Simulation summary

At the rMS-RPBEl level, ScPdCuGe₂ (I4̄m2) ((001)-plane biaxial strain: -2.4%) shows a calculated Eg of 0.00 eV.